DFT results

Ir3 Ru1 [No. 166] was studied in DFT-r2SCAN, where its mass density equals 20.05 g cm⁻³, its decomposition energy (negative if stable) equals 25 meV per atom, its E$_{coh}$ equals 6.93 eV/atom and its Fermi-level density of states equals 0.86 per eV per atom.
W4GaB4 [Immm] was studied in DFT-PBEsol, where its mass density equals 14.65 g cm⁻³, its decomposition energy (negative if stable) equals 99 meV per atom and its Fermi-level density of states equals 0.29 per eV per atom.
Within DFT-PBEsol, Fe2 La1 P2 [No. 139] is found to have a mass density of 6.79 g cm⁻³ and a Fermi-level density of states of 0.76 per eV per atom.
Se5 Sn2 Y2 [No. 164] was studied in r2SCAN+rVV10, where its mass density equals 5.35 g cm⁻³, its decomposition energy (negative if stable) equals 89 meV per atom and its E$_{coh}$ equals 4.58 eV/atom.
Within DFT-PBEsol, Y6Hf12Ga4N9 [C2/m] is found to have a mass density of 10.32 g cm⁻³, a decomposition energy (negative if stable) of 15 meV per atom and a Fermi-level density of states of 0.42 per eV per atom.
Be2 Hg1 Te3 [No. 119] was studied in DFT-r2SCAN, where its mass density equals 6.28 g cm⁻³, its decomposition energy (negative if stable) equals 52 meV per atom and its E$_{coh}$ equals 2.80 eV/atom.
Within r2SCAN+rVV10, HgCd2Se2S [Cmc21] is found to have a mass density of 6.21 g cm⁻³, a decomposition energy (negative if stable) of 29 meV per atom and an E$_{coh}$ of 2.54 eV/atom.
Ag1 In1 Te3 Zn1 [No. 8] was studied in r2SCAN+rVV10, where its mass density equals 5.87 g cm⁻³, its decomposition energy (negative if stable) equals 14 meV per atom and its E$_{coh}$ equals 2.86 eV/atom.